crystal, symmetry, system, functional, remark, conduction band minimum below the vacuum level [eV]
(010) HfGeO₄ surface, P2₁2₁2, 10.0 Å film, MS0, -, 3.22
Mo3S2Se4, Cm, "sheet, 1 layer", r²SCAN+D3(BJ), doubtful, 3.87
BeH2, I-42d, "(110) surface, 5.6 Å film", LDA, -, 2.32
ZrTi2Sn2Se10, -, sheet, HSE03, -, 5.28
(010) Sr₂ZnNAs surface, P2₁/m, 4.0 Å film, GGA-PBEsol, -, 2.18
ZnB₂C₈N₈, P-3m1, "two-dimensional (2D) nanosheet, 2 layers", r²SCAN+D4, -, 4.77
(100) Al₆AsSb₅ surface, C2, 12.9 Å film, GGA-PBEsol, -, 4.32
(110) ordered RbMg₀.₅Cd₀.₅F₃ surface, Fm-3m, 11.9 Å film, GGA-PBEsol, -, 3.98
NbSe₂I₂, C2/m, "two-dimensional (2D) nanosheet, 2 layers", HSE06+D3, -, 3.80
(110) MgSO₄ surface, I4₁/amd, 9.3 Å film, r²SCAN+rVV10, -, 2.32
(10-10) Ba₃Se₂Po surface, P-3m1, 16.4 Å film, r²SCAN+D3(BJ)-ATM, -, 2.47
La2CoPtO6, P21/c, "(010) surface, 11.6 Å film", r²SCAN, doubtful, 4.51
K2Pd3Te4, Fmmm, "(001) surface, 13.5 Å film", revTPSS, -, 3.04
(100) K₂Sn₃Te₅ surface, C2/m, 20.4 Å film, BEEF-vdW, -, 3.92
HfMoO4, I41/amd, "(110) surface, 7.0 Å film", N12, -, 3.14
GaSF, Pnnm, "two-dimensional (2D) nanosheet, 2 layers", r²SCAN, -, 4.71